{"formula": "monoclinic C8H5F2N3S", "sg": "P2_1/c, monoclinic", "xc": "r2SCAN+rVV10", "calculated bandgap energy [eV]": 2.84}
{"formula": "AgGaI2Br2", "sg": "P1", "xc": "HSE06", "calculated bandgap energy [eV]": 3.59}
{"formula": "monoclinic Bi2GaSe4Cl", "sg": "C2/m, monoclinic", "xc": "HSE06", "calculated bandgap energy [eV]": 1.51}
{"formula": "trigonal CsTlThCl6", "sg": "P-31c, trigonal", "xc": "HSE06", "calculated bandgap energy [eV]": 4.92}